Compound & Case & Theory & Remark & Result \\
\hline
bare Al(111) & ordered monolayer of the thiol C6H6S (R-SH → RS* + ½ H2, R = phenyl) & optB88-vdW on rev-vdW-DF2 geometries & this kind of calculation missed its lab check & packing density with the lowest energy per molecule among 3.63, 4.15 and 4.84 3.63 molecules/nm² \\
bare Ta(110) & ordered monolayer of the thiol C12H10S (R-SH → RS* + ½ H2, R = biphenyl-4-yl) & rev-vdW-DF2 & this kind of calculation missed its lab check; at one density or more, a packing with broken molecules is lower, so the layer may not last & packing density with the lowest energy per molecule among 3.72, 4.35 and 5.21 3.72 molecules/nm² \\
clean MgO(100) & ordered monolayer of the phosphonic acid C8H19O3P (R-PO(OH)2 → RPO3H* + H*, R = octyl, H* on a surface anion) & optB88-vdW on rev-vdW-DF2 geometries & this kind of calculation missed its lab check; at one density or more, protons moved, so the layer isn't quite the equation's product; at one density or more, the molecules pull a cation off the surface, and may etch it & packing density with the lowest energy per molecule among 3.25, 3.79 and 4.55 4.55 molecules/nm² \\
hydroxylated wurtzite ZnO(0001), with 5.6 bridging OH per nm² & ordered monolayer of the aminosilane C16H37NSi (O-H* + R-SiMe2(NMe2) → O-SiMe2R* + HNMe2, R = dodecyl) & optB88-vdW on rev-vdW-DF2 geometries & this kind of calculation missed its lab check; the polar slab has an unscreened field & energetically most favourable coverage on a per-molecule basis, of 2.22 and 2.77 2.77 molecules/nm² \\
bare Ni(111) surface & ordered monolayer of the amine C4H11N (R-NH2 → RNH2*, R = butyl) & rev-vdW-DF2 & this kind of calculation missed its lab check & packing density with the lowest energy per molecule among 3.85, 4.81 and 5.5 3.85 molecules/nm² \\
clean GaN(10$\bar{1}$0) & ordered monolayer of the alcohol C10H5F17O (R-OH → RO* + H*, R = 1H,1H,2H,2H-perfluorodecyl, H* on a surface anion) & rev-vdW-DF2 & this kind of calculation missed its lab check & packing density with the lowest energy per molecule among 2.03, 2.43 and 3.04 2.03 molecules/nm² \\
bare Pt(111) & ordered monolayer of the phosphonic acid C11H26NO3P (R-PO(OH)2 → RPO3H* + ½ H2, R = 11-aminoundecyl) & optB88-vdW on rev-vdW-DF2 geometries & this kind of calculation missed its lab check; at one density or more, includes a rearrangement of the surface & packing density with the lowest energy per molecule among 3.75, 4.28 and 5 3.75 molecules/nm² \\
bare Ag(111) & ordered monolayer of the alkyne C14H26 (R-C≡CH → RCC* + ½ H2, R = dodecyl) & r²SCAN+rVV10 on rev-vdW-DF2 geometries & this kind of calculation missed its lab check & packing density with the lowest energy per molecule among 3.97, 4.63 and 5.56 4.63 molecules/nm² \\
bare rutile GeO$_2$(110) & ordered monolayer of the sulfonic acid C6H6O3S (R-SO3H → RSO3* + H*, R = phenyl, H* on a surface anion) & optB88-vdW on rev-vdW-DF2 geometries & this kind of calculation missed its lab check; sensitive to the slab's thickness; at one density or more, not every molecule is bonded to the surface; at one density or more, protons moved, so the layer isn't quite the equation's product & packing density with the lowest energy per molecule among 2.8, 3.74 and 4.2 2.80 molecules/nm² \\
bare Au(111) & ordered monolayer of the amine C8H19N (R-NH2 → RNH2*, R = octyl) & rev-vdW-DF2 & this kind of calculation missed its lab check; without the herringbone reconstruction; at one density or more, not every molecule is bonded to the surface & packing density with the lowest energy per molecule among 3.92, 4.58 and 5.49 5.49 molecules/nm² \\
bare rutile SnO$_2$(110) & ordered monolayer of the carboxylic acid C13H10O2 (R-COOH → RCOO* + H*, R = biphenyl-4-yl, H* on a surface anion) & optB88-vdW on rev-vdW-DF2 geometries & this kind of calculation missed its lab check; sensitive to the slab's thickness; at one density or more, not every molecule is bonded to the surface; at one density or more, protons moved, so the layer isn't quite the equation's product & packing density with the lowest energy per molecule among 2.33, 3.11 and 4.66 2.33 molecules/nm² \\
clean RuAl(110) & ordered monolayer of the thiol C18H38S (R-SH → RS* + ½ H2, R = octadecyl) & optB88-vdW on rev-vdW-DF2 geometries & this kind of calculation missed its lab check; r2SCAN+rVV10's magnetism here may be an artefact & packing density with the lowest energy per molecule among 3.19, 3.99 and 5.32 3.99 molecules/nm² \\